1. LiYSe₂ (R3̄m): GGA-PBEsol volume per atom 22.2 A^3/atom